Rb2NpO2Cl4 in C2/m was studied in r2SCAN+U, where its E_VBM − E_VBM(opposite spin) equals 0.00 eV and its onset of opposite-spin states above the bottom of the conduction band equals 0.55 eV.
CaIrGaSn in C2/m was studied in r2SCAN, where its cell volume per atom equals 20.9 Å³/atom.
Within r2SCAN, Lu11Y5O24 in P1 is found to have a bulk modulus K of 159 GPa.
Within r2SCAN+rVV10, CrTi3Te8 in R-3m is found to have a calculated energy gap including spin-orbit interaction of 0.00 eV.
Mg2RuPt9 in P4/mmm was studied in r2SCAN, where its per-atom electron population of the occupied Ru(4d) states equals 7.1, its centroid of the occupied Ru 4d PDOS (EF = 0) equals -3.10 eV, its per-atom electron population of the occupied Pt(5d) states equals 9.0 and its centroid of the occupied Pt 5d PDOS (EF = 0) equals -3.47 eV.
K2CaCeO4 in P2/m was studied in r2SCAN, where its mean net atomic charge of K from Bader analysis equals 0.81 e, its mean net atomic charge of Ca from Bader analysis equals 1.55 e, its mean net atomic charge of Ce from Bader analysis equals 2.25 e and its mean net atomic charge of O from Bader analysis equals -1.36 e.
Within r2SCAN shifted to the HSE06 gap, NaRh(CO3)2 in R-3 is found to have an ordinary refractive index at 589 nm of 2.14 and a refractive index along the c axis at 589 nm of 1.73.
HgIn2SnBr4 in C2/m was studied in r2SCAN+rVV10, where its energy separation between the two highest valence bands equals 1.23 eV.
Within r2SCAN, MgCu2Zn6 in Immm is found to have an interband part of Im ε(ω) at a photon energy of 0.5 eV of 87, an interband part of Im ε(ω) at a photon energy of 0.75 eV of 59, an interband part of Im ε(ω) at a photon energy of 1 eV of 37, an interband part of Im ε(ω) at a photon energy of 1.25 eV of 16, an interband part of Im ε(ω) at a photon energy of 1.5 eV of 14 and an interband part of Im ε(ω) at a photon energy of 2 eV of 23.
RbGe3TaO9 in P-6c2 was studied in r2SCAN, where its size of the Ge NMR quadrupolar coupling CQ equals 24.4 MHz, its Ge NQR frequency ν_NQR (highest line) equals 4.02 MHz, its Vzz(Ta) equals -6.18 ×10²¹ V/m², its Ta-site field-gradient asymmetry parameter equals 0.00, its size of the Ta NMR quadrupolar coupling CQ equals 473 MHz and its Ta NQR frequency ν_NQR (highest line) equals 101 MHz.
Within r2SCAN, SrMgCu2H6 in C2/c is found to have an energy separation between the two highest valence bands of 0.52 eV.
La2Ni3Ga6 in P-62m was studied in r2SCAN, where its plasma frequency equals 3.46 eV, its Fermi velocity vF (rms) equals 4.13 ×10⁵ m/s, its bulk resistivity × electron mean free path equals 17.7 ×10⁻¹⁶ Ω m², its smallest principal plasma frequency equals 2.90 eV, its maximum plasma frequency equals 4.38 eV and its product of resistivity and electron mean free path along the most favourable axis equals 10.2 ×10⁻¹⁶ Ω m².
MgTaCo4 in F-43m was studied in r2SCAN, where its net magnetic moment μ equals 0.85 Bohr magnetons per atom.
Within r2SCAN+U+rVV10, KLiFeCl4 in P21 is found to have a DOS effective mass md* of the conduction band of 6.0 mₑ, an effective density of states in the conduction band at 300 K of 3.6e+20 per cm³, an E(next same-spin CB) − E(lowest CB) of 0.06 eV, a mh of 25 mₑ, a hole density-of-states effective mass of 13 mₑ and an effective density of states at the valence band edge at 300 K of 1.1e+21 per cm³.
Within r2SCAN, CsTi3O(PO4)(P2O7)2 in Cm is found to have an electron effective mass m* of 15.00 mₑ.
Mn2Ni2IrPtAl2 in P-4m2 was studied in r2SCAN, where its interband part of Im ε(ω) at a photon energy of 3 eV equals 9.7 and its interband part of Im ε(ω) at a photon energy of 5 eV equals 8.0.
Hg3CrO2F6 in R-3m was studied in r2SCAN+U+rVV10, where its calculated VBM–CBM gap equals 0.07 eV.
Within r2SCAN, Ni5RhGa2 in Pbam is found to have a plasma frequency of 3.83 eV, a Fermi velocity vF (rms) of 3.32 ×10⁵ m/s, a bulk resistivity × electron mean free path of 12.8 ×10⁻¹⁶ Ω m², a smallest principal plasma frequency of 3.57 eV, a maximum plasma frequency of 4.18 eV and a product of resistivity and electron mean free path along the most favourable axis of 10.5 ×10⁻¹⁶ Ω m².
Within r2SCAN, Mg6Ni16As7 in Fm-3m is found to have an interband part of Im ε(ω) at a photon energy of 3 eV of 9.8 and an interband part of Im ε(ω) at a photon energy of 5 eV of 5.7.
Within r2SCAN, Hf6GeBi2 in P-62m is found to have a Vzz(Ge) of -7.54 ×10²¹ V/m², a Ge-site field-gradient asymmetry parameter of 0.00, a size of the Ge NMR quadrupolar coupling CQ of 35.7 MHz, a Ge NQR frequency ν_NQR (highest line) of 5.96 MHz, a Vzz(Bi) of 3.93 ×10²¹ V/m² and a Bi-site field-gradient asymmetry parameter of 0.00.
Within r2SCAN+rVV10, BiScSe3 in R3m is found to have a shear modulus of 21.7 GPa, an elastic modulus of 54.2 GPa, a Poisson ratio (ν) of 0.25, a calculated density of 6.17 g/cm3, a modulus of hydrostatic compression of 34.0 GPa and an elastic anisotropy index Aᵁ of 1.2.
CaY2Bi2 in P4/mbm was studied in r2SCAN+rVV10, where its CIE 1976 lightness equals 68, its color coordinate a* equals 3, its b* equals -1 and its C* equals 3.
Within r2SCAN, Sc2ZnB6 in Pbam is found to have a CIE 1976 lightness of 71, a color coordinate a* of 0.00, a b* of 1 and a C* of 1.
Within r2SCAN, La2Cu2O2TeS in P4mm is found to have a nearest-neighbour La–O distance of 2.37 Å, a nearest-neighbour Cu–S distance of 2.39 Å and a nearest-neighbour Cu–Te distance of 2.67 Å.